According to hybrid DFT (HSE06), In$_{2}$Ga$_{2}$As$_{3}$Sb (Amm2) has a formation energy of -0.32 eV/atom.
At the DFT (r2SCAN) level, Na$_{2}$In$_{2}$OSe$_{3}$ (C2) shows a formation energy of -1.16 eV/atom.
At the PET-OMat-S+D3(BJ) (machine-learned potential) level, Sb$_{3}$GaSe$_{2}$S$_{2}$Te$_{2}$ (Cm) shows a formation energy of -0.28 eV/atom.
According to DFT (PBEsol), Nb$_{5}$Mo$_{3}$C$_{4}$ (Cm) has a formation energy of -0.42 eV/atom.
At the PET-OMAD-S (machine-learned potential) level, Ca$_{2}$AuP (Fm-3m) shows a formation energy of -0.93 eV/atom.
According to DFT (r2SCAN), Ta$_{3}$Mo$_{5}$ (P-4m2) has a formation energy of -0.11 eV/atom.
At the SOGGA level, BiSb3S4O4 (Amm2) shows a formation energy of -0.81 eV/atom.
According to PET-OMat-S+D3(BJ) (machine-learned potential), Cd$_{2}$Sn$_{2}$NAs$_{3}$ (C2) has a formation energy of 0.03 eV/atom.
At the TPSS level, Ti$_{3}$VMo$_{2}$Ru$_{2}$N$_{4}$ (C2) (remark: doubtful: it includes the strain energy of another functional's geometry) shows a formation energy of -0.66 eV/atom.
At the MS2 level, Sn$_{2}$Pb$_{5}$Si (P3m1) (remark: doubtful: it includes the strain energy of another functional's geometry) shows a formation energy of 0.32 eV/atom.
At the hybrid DFT (HSE06) level, Nb$_{3}$CrMo$_{4}$ (P4/mmm) shows a formation energy of 0.07 eV/atom.
At the hybrid DFT (HSE06) level, Mn$_{2}$FePt$_{9}$ (P-3m1) shows a formation energy of -0.57 eV/atom.
According to PET-OMat-S (machine-learned potential), Cd3SSeTe (P3m1, trigonal) has a formation energy of -0.40 eV/atom.
At the PET-MAD-S 1.6 (machine-learned potential) level, Ta$_{2}$W$_{2}$Ru (C2/m) shows a formation energy of -0.10 eV/atom.
According to AM05, Hg$_{5}$S$_{2}$Se$_{2}$Te (R3m) has a formation energy of -0.16 eV/atom.
According to DFT (PBEsol), Mg$_{2}$Cd$_{2}$ZnS$_{5}$ (Cm) has a formation energy of -0.98 eV/atom.